First-principles data

tetragonal O<sub>3</sub>SrTi, Ir on the Ti site (Ir<sub>Ti</sub>), charge 0, spin 1/2, about C1 symmetry, nucleus: Sr with 12 O at 2.65 to 2.87 Å, 3.38 Å from the atom with the most spin by PBEsol on HSE06 geometries (remark: some of the distortion may be the host's own; the isotropic part lacks core polarization) -> isotropic HFC of ⁸⁷Sr -0.63 MHz, dipolar hyperfine coupling constant T of ⁸⁷Sr (A∥ = a<sub>iso</sub> + 2T) -0.19 MHz
ordered Hf<sub>0.5</sub>Zr<sub>0.5</sub>O<sub>2</sub> (Pc), pair made of Sr on the Hf site and Si on the Hf site (Sr<sub>Hf</sub>–Si<sub>Hf</sub>), polar orthorhombic phase, Hf and Zr in alternate (001) planes, charge -1, spin 1/2, about C1 symmetry, nucleus: Sr with 8 O at 2.35 to 2.93 Å, part of the defect, 4.54 Å from the atom with the most spin by DD-PBE0 on HSE06 geometries (remark: this charge is never the stable one; the isotropic part lacks core polarization) -> isotropic HFC of ⁸⁷Sr -4.60 MHz, dipolar hyperfine coupling constant T of ⁸⁷Sr (A∥ = a<sub>iso</sub> + 2T) -1.31 MHz